Calculations on rhombohedral Ag3Ru4 [R-3m] (+2% biaxial strain in the (0001) plane, other dimensions held) with DFT (PBEsol) yield a mean density of states in a window of roughly ±0.2 eV centred on E_F of 0.988 states/eV per atom, an energy difference ΔE with respect to the unstrained lattice of 18.06 meV atom⁻¹ and a mean in-plane stress σ_∥ (positive = tensile) of 9.603 GPa. Calculations on hexagonal CaInPb [P6_3/mmc] (at 2 GPa) with DFT (r2SCAN) yield a mean density of states in a window of roughly ±0.2 eV centred on E_F of 0.389 states/eV per atom.